Calculated properties

Within ωB97M-V//r2SCAN+rVV10, the ligand transfer F* + SiH2Cl2 → Cl* + SiH2FCl, which hands Cl to a top Ga atom (originally bonded to 3 F and 2 O) on surface-fluorinated β-Ga2O3(010), 11.6 F nm⁻² (simulation cell with a 1.37 nm² cross-section parallel to the surface) (remark: r2SCAN+rVV10 missed its lab check on barriers; a lower path may exist; a more strongly bound state lies off this path; the ligand ends on another atom; the surface is metastable, as it has a lower form) is found to have an overall barrier (largest rise from any state to a later one, desorption included) of 0.15 eV. The etch step *Ta + *OH + HF(g) + NH3(g) → *Ta-F + H2O(g) + NH3(g) (HF turning OH into H2O, with NH3 as the proton's relay) on amorphous Ta2O5 with 4.7 OH per nm² (at a site with one Ta that starts bonded to O at 1.88, O at 1.89, O at 1.90, O at 1.91 and O at 2.05 Å, 1.27 nm² cell) was studied in RPBE//r2SCAN+rVV10 (remark: not checked against measurements; a better way to the gas may need less; a higher saddle may lie on the way; one patch of a glass that a learned potential made; the saddle covers only a later part of the step; the surface is metastable, as it has a lower form), where its overall barrier (largest rise from any state to a later one, desorption included) equals 0.71 eV. Within r2SCAN+rVV10 on rescaled rev-vdW-DF2 geometries, diffusion of subsurface H toward the Ru(10-11) surface (1.5 H/nm², subsurface (≤ 2.15 Å deep) → surface, most stable site of each) (remark: the same calculation in rev-vdW-DF2 missed its lab check) is found to have an overall barrier (without zero-point energy) of 0.51 eV. Within BEEF-vdW on rescaled rev-vdW-DF2 geometries, diffusion of subsurface O toward the Pd(111) surface (O coverage 10.1 nm⁻² (6 per cell), least strongly bound atom, lowest-energy site at depth 2.15–4.3 Å → lowest-energy subsurface site at depth ≤ 2.15 Å, others stay on the surface) (remark: not checked against measurements; the saddle leads to a state with another adatom moved) is found to have an overall barrier (without zero-point energy) of 0.39 eV. F diffusion into the Ni/Si-terminated NiSi(010) surface (cell convention b < a < c, the least tightly bound atom in a 5.2 F/nm² overlayer (3 per cell), the others kept adsorbed, most stable site on the surface → most stable site with depth d ≤ 2.15 Å) was studied in r2SCAN+rVV10 on rescaled rev-vdW-DF2 geometries (remark: not checked against measurements; the saddle leads to a state with a displaced host atom), where its overall barrier (without zero-point energy) equals 4.13 eV. The ligand transfer F* + Al(CH3)3 → CH3* + AlF(CH3)2, which hands CH3 to a top Hf atom (originally bonded to 6 F; already with 1 CH3 in place of as many F) on HfF4(100) surface (simulation cell with a 1.52 nm² cross-section parallel to the surface) was studied in r2SCAN+rVV10 (remark: this method missed its lab check on barriers; a higher saddle may lie on the way; a lower path may exist; a more strongly bound state lies off this path; the product has a lower form; the saddle may be that of another motion), where its overall barrier (largest rise from any state to a later one, desorption included) equals 2.19 eV. Within rev-vdW-DF2//r2SCAN+rVV10, the etch step *W + *I → WI(g) (the W is an adatom, and takes I from the terrace) on W(110) + 0.9 I nm⁻² (terrace) (simulation cell with a 1.13 nm² cross-section parallel to the surface) (remark: not checked against measurements; a higher saddle may lie on the way; the open-shell product is less sure; the saddle may be that of another motion) is found to have an overall barrier (largest rise from any state to a later one, desorption included) of 7.84 eV. N penetration into Pt(111) (initial state: most stable surface site, final state: most stable subsurface site down to 2.15 Å, moving atom: the most weakly adsorbed of 5 N per cell (10.6 nm⁻²), others remain adsorbed) was studied in rev-vdW-DF2 (remark: not checked against measurements; metastable, as a structure with two adatoms bonded lies lower), where its overall barrier (without zero-point energy) equals 1.56 eV, its zero-point correction to the barrier equals -0.02 eV and its rate prefactor (300 °C) equals 7.4e+12 s⁻¹.